DFT results

Crystal, System, Method, Remark, "Relaxed Ar depth below the highest host atom (negative above), for the Ar that stays [Å]", Distance from the Ar that stays to the nearest O atom (after relaxing) [Å], "N_broken, slab bonds still broken between remaining atoms after relaxing", Number of bonds created between the surviving slab atoms after relaxation
chlorinated monoclinic HfO2(-111) with 2.3 terminal and 6.9 bridging Cl per nm², "one impact of a neutral 50 eV Ar atom, θ_i = 0°, aim point 0.1 Å off the centre of the largest gap between the top atoms, impact parameters 0.14 Å to O (0.6 Å below the top) and 1.89 Å to Hf (0.1 Å below the top), T = 0 K", r2SCAN molecular dynamics, "not checked against measurements; the slab is thin for this impact; one trajectory, not a mean", 0.9, 2.46, 12, 10